transition-state theory on HSE06-D3(BJ)//r2SCAN+rVV10 predicts that the reaction Ga-O-H* + LaCp3 → Ga-O-La(C5H5)2* + CpH (next cycle's ligand exchange; following O-H* + GaMe3 → O-GaMe2* + CH4 and then O-GaMe2* + H2O → O-GaMe(OH)* + CH4 and then O-GaMe(OH)* + H2O → O-Ga(OH)2* + CH4; the grafted Ga is bonded to one O and one OH of the surface) on α-cristobalite SiO2(101) surface with 4.9 single silanol groups/nm² (simulation cell of area 1.63 nm²) (remark: r2SCAN+rVV10 missed its lab check on barriers; the products lie above the transition state; the reference surface relaxed to a lower form; the starting fragment isn't quite the equation's) has a log10 of the rate constant of crossing the barrier in s⁻¹ (from the adsorbed state, 100 °C) of 6.3, a log10 of the rate constant of crossing the barrier in s⁻¹ (from the adsorbed state, 200 °C) of 7.6, a log10 of the rate constant of crossing the barrier in s⁻¹ (from the adsorbed state, 300 °C) of 8.5 and a log10 of the rate constant of crossing the barrier in s⁻¹ (from the adsorbed state, 400 °C) of 9.1.
transition-state theory on HSE06-D3(BJ)//r2SCAN+rVV10 predicts that the etch step (*N)Si(OH)3 + H2O(g) + H2O(g) → *NH + H2O(g) + Si(OH)4(g) (H2O breaking the last Si-N back bond, with a second H2O as the proton's relay; once the site has reacted with 2 H2O) on amorphous Si3N4 with 4.3 NH2 and 4.3 NH per nm² (at the Si that starts bonded to O at 1.63, O at 1.64, O at 1.64 and N at 1.71 Å, whose 1.71 Å bond breaks, 1.16 nm² cell) (remark: r2SCAN+rVV10 missed its lab check on barriers; its edge-sharing tetrahedra may be unusually reactive; one patch of a glass that a learned potential made; one site of one small amorphous model; the surface is metastable, as it has a lower form) has a log10 of the rate constant of crossing the barrier in s⁻¹ (from the adsorbed state, 25 °C) of -18.3, a log10 of the rate constant of crossing the barrier in s⁻¹ (from the adsorbed state, 250 °C) of -5.7 and a log10 of the rate constant of crossing the barrier in s⁻¹ (from the adsorbed state, 600 °C) of 0.9.
transition-state theory on rev-vdW-DF2//r2SCAN+rVV10 predicts that the reaction PHC(CH3)3* → PC(CH3)3* + H* (decomposition of an adsorbed fragment; the group's H moves to a surface Ge atom that is three or more bonds from its site, and its P atom bonds to a surface Ge atom that is two bonds from its site) at the two atoms of one dimer (Ge-PHC(CH3)3 and Ge-H) on clean Ge(001)-(2×1) apart from the reaction site (surface supercell of 2.56 nm²) (remark: r2SCAN+rVV10 missed its lab check on barriers) has a log10 of the rate constant of crossing the barrier in s⁻¹ (300 °C) of 2.5, a log10 of the rate constant of crossing the barrier in s⁻¹ (400 °C) of 4.0 and a log10 of the rate constant of crossing the barrier in s⁻¹ (500 °C) of 5.2.
transition-state theory on r2SCAN+rVV10 predicts that the ligand transfer Cl* + SiI(CH3)3 → I* + SiCl(CH3)3, which hands I to a top Mg atom (originally bonded to 5 Cl) on MgCl2(10-14) (cell area 1.56 nm²) (remark: this method missed its lab check on barriers) has a log10 of the rate constant of crossing the barrier in s⁻¹ (from the adsorbed state, 150 °C) of -1.7, a log10 of the rate constant of crossing the barrier in s⁻¹ (from the adsorbed state, 250 °C) of 1.0 and a log10 of the rate constant of crossing the barrier in s⁻¹ (from the adsorbed state, 350 °C) of 2.8.
transition-state theory on r2SCAN+rVV10 gives the reaction O-SiMe3* + [AlMe2(OiPr)]2 → O-Al2Me3(OiPr)2* + SiMe4 (inhibitor's displacement; following O-H* + SiMe3(NMe2) → O-SiMe3* + HNMe2; the grafted Si is bonded to one O of the surface) on hydroxylated α-Al2O3(0001), with 15.3 bridging OH per nm² (1.37 nm² cell) (remark: not checked against measurements) a log10 of the rate constant of crossing the barrier in s⁻¹ (from the adsorbed state, 100 °C) of -40.2, a log10 of the rate constant of crossing the barrier in s⁻¹ (from the adsorbed state, 200 °C) of -29.1, a log10 of the rate constant of crossing the barrier in s⁻¹ (from the adsorbed state, 300 °C) of -21.8 and a log10 of the rate constant of crossing the barrier in s⁻¹ (from the adsorbed state, 400 °C) of -16.7.
transition-state theory on RPBE//r2SCAN+rVV10 predicts that the reaction Cl* + H* → HCl(g) (recombinative desorption) at neighbouring atoms of two dimers in one row (Ge-Cl and Ge-H) on otherwise adsorbate-free Ge0.875Sn0.125(001) 2×1 surface, epitaxially strained to Ge (−1.9%) (surface supercell of 2.56 nm²) (remark: r2SCAN+rVV10 missed its lab check on barriers; a state with two lone dangling bonds may have a lower, spin-polarized form; one random arrangement of the alloy; the saddle may be that of another motion) has a log10 of the rate constant of crossing the barrier in s⁻¹ (300 °C) of 3.6, a log10 of the rate constant of crossing the barrier in s⁻¹ (400 °C) of 5.2 and a log10 of the rate constant of crossing the barrier in s⁻¹ (500 °C) of 6.4.
transition-state theory on HSE06-D3(BJ)//r2SCAN+rVV10 predicts that the reaction OH* + phenol → OPh* + H2O (surface group's replacement) on OH-terminated β-Ga2O3(010) with 5.8 terminal OH/nm² plus 5.8 bridging OH/nm² (surface supercell of 1.37 nm²) (remark: not checked against measurements; the barrier may be largely the molecule's release from another site; the products lie above the transition state) has a log10 of the rate constant of crossing the barrier in s⁻¹ (from the adsorbed state, 100 °C) of 6.4, a log10 of the rate constant of crossing the barrier in s⁻¹ (from the adsorbed state, 200 °C) of 7.8, a log10 of the rate constant of crossing the barrier in s⁻¹ (from the adsorbed state, 300 °C) of 8.7 and a log10 of the rate constant of crossing the barrier in s⁻¹ (from the adsorbed state, 400 °C) of 9.3.
transition-state theory on r2SCAN+rVV10 predicts that the etch step (*Si)2(*SiCl)SnCl → the surface without it + SnCl2(g) (SnCl2 leaving, with its neighbour's Cl; Sn in place of the reacting Si atom) on (100) silicon with a 2×1 dimer reconstruction and every dimer atom singly Cl-terminated (in-plane cell area of 1.18 nm²) (remark: this method missed its lab check on barriers; a structure isn't fully relaxed; for the first to leave a perfect terrace; the products lie above the transition state; the saddle may be that of another motion) has a log10 of the rate constant of crossing the barrier in s⁻¹ (25 °C) of -51.7, a log10 of the rate constant of crossing the barrier in s⁻¹ (250 °C) of -23.0 and a log10 of the rate constant of crossing the barrier in s⁻¹ (600 °C) of -7.7.
transition-state theory on ωB97M-V//r2SCAN+rVV10 predicts that the ligand transfer F* + B(CH3)3 → CH3* + BF(CH3)2, which hands CH3 to a top Mg atom (originally bonded to 5 F) on MgF2(110) (cell area 1.58 nm²) (remark: r2SCAN+rVV10 missed its lab check on barriers; a lower path may exist; the products lie above the transition state) has a log10 of the rate constant of crossing the barrier in s⁻¹ (from the adsorbed state, 150 °C) of -13.0, a log10 of the rate constant of crossing the barrier in s⁻¹ (from the adsorbed state, 250 °C) of -8.0 and a log10 of the rate constant of crossing the barrier in s⁻¹ (from the adsorbed state, 350 °C) of -4.6.
transition-state theory on RPBE//r2SCAN+rVV10 gives the etch step *Pd + *Cl → PdCl(g) (the Pd is an adatom, and takes Cl from the terrace) on Pd(111) with 1.0 Cl/nm² on the terrace (cell area 1.05 nm²) (remark: not checked against measurements; its electronic state is in doubt; the products lie above the transition state; the saddle may be that of another motion) a log10 of the rate constant of crossing the barrier in s⁻¹ (25 °C) of 10.8, a log10 of the rate constant of crossing the barrier in s⁻¹ (250 °C) of 11.5 and a log10 of the rate constant of crossing the barrier in s⁻¹ (600 °C) of 11.8.
transition-state theory on HSE06-D3(BJ)//r2SCAN+rVV10 predicts that the etch step (*Ge)(*Si)SiF2 + HF(g) + H2O(g) → (*Ge)SiF3 + *SiH + H2O(g) (HF breaking the Si-Si back bond, with H2O as the proton's relay; once the site has reacted with 1 HF) on dimerized Si0.5Ge0.5(100)-(2×1) with all dimer atoms singly capped by hydrogen (Si with initial-state bonds to F at 1.60 and 1.61 Å, to Si at 2.35 Å and to Ge at 2.39 Å, 2.35 Å bond cleaving, in a 1.22 nm² cell) (remark: r2SCAN+rVV10 missed its lab check on barriers; a lower path may exist; one random arrangement of the alloy) has a log10 of the rate constant of crossing the barrier in s⁻¹ (from the adsorbed state, 25 °C) of -11.0, a log10 of the rate constant of crossing the barrier in s⁻¹ (from the adsorbed state, 250 °C) of -1.7 and a log10 of the rate constant of crossing the barrier in s⁻¹ (from the adsorbed state, 600 °C) of 3.1.
transition-state theory on ωB97M-V//r2SCAN+rVV10 gives the reaction Al(CH3)2* → AlCH3* + CH3* (decomposition of an adsorbed fragment; the group's CH3 moves to a surface In atom that is bonded to its site, and its Al atom bonds to a surface P atom that is two bonds from its site) at two bonded surface atoms (In-CH3 and P-Al(CH3)2) on otherwise unpassivated InP(110) surface (surface supercell of 1.47 nm²) (remark: r2SCAN+rVV10 missed its lab check on barriers; the surface rearranged as it relaxed) a log10 of the rate constant of crossing the barrier in s⁻¹ (from the start of the path, 400 °C) of 7.3, a log10 of the rate constant of crossing the barrier in s⁻¹ (from the start of the path, 550 °C) of 8.3 and a log10 of the rate constant of crossing the barrier in s⁻¹ (from the start of the path, 700 °C) of 9.0.
transition-state theory on rev-vdW-DF2//r2SCAN+rVV10 predicts that the reaction Ga(C2H5)3(g) → Ga(C2H5)2* + C2H5* (dissociative adsorption; Ga(C2H5)2 goes to the As atom and C2H5 to the Al atom) at two bonded surface atoms (bare Al and bare As) on AlAs(110) clean surface (surface supercell of 1.36 nm²) (remark: r2SCAN+rVV10 missed its lab check on barriers; a lower path may exist) has a log10 of the rate constant of crossing the barrier in s⁻¹ (from the adsorbed state, 400 °C) of 10.9, a log10 of the rate constant of crossing the barrier in s⁻¹ (from the adsorbed state, 550 °C) of 11.2 and a log10 of the rate constant of crossing the barrier in s⁻¹ (from the adsorbed state, 700 °C) of 11.4.
transition-state theory on RPBE//r2SCAN+rVV10 predicts that the reaction NH2* → NH* + H* (ligand's decomposition on a metal; following NH3 → NH2* + H) on bare W(110) (1.13 nm² cell) (remark: not checked against measurements) has a log10 of the rate constant of crossing the barrier in s⁻¹ (100 °C) of 6.5, a log10 of the rate constant of crossing the barrier in s⁻¹ (200 °C) of 7.9, a log10 of the rate constant of crossing the barrier in s⁻¹ (300 °C) of 8.9 and a log10 of the rate constant of crossing the barrier in s⁻¹ (400 °C) of 9.5.
transition-state theory on r2SCAN+rVV10 predicts that the reaction H2O → OH* + H* (dissociative adsorption) on pristine Al(111) surface (surface supercell of 1.10 nm²) (remark: this method missed its lab check on barriers) has a log10 of the rate constant of crossing the barrier in s⁻¹ (from the adsorbed state, 300 °C) of 7.7 and a log10 of the rate constant of crossing the barrier in s⁻¹ (from the adsorbed state, 400 °C) of 8.4.
transition-state theory on r2SCAN+rVV10 gives the reaction O-H* + O-SnBr3* → (O)2SnBr2* + HBr (later ligand exchange; following O-H* + SnBr4 → O-SnBr3* + HBr; the grafted Sn is bonded to one O and one OH of the surface) on hydroxylated rutile SnO2(110) with 4.7 terminal and 4.7 bridging OH groups per nm² (surface supercell of 1.29 nm²) (remark: this method missed its lab check on barriers; sensitive to the slab's thickness; the products lie above the transition state) a log10 of the rate constant of crossing the barrier in s⁻¹ (100 °C) of -0.6, a log10 of the rate constant of crossing the barrier in s⁻¹ (200 °C) of 2.4, a log10 of the rate constant of crossing the barrier in s⁻¹ (300 °C) of 4.4 and a log10 of the rate constant of crossing the barrier in s⁻¹ (400 °C) of 5.8.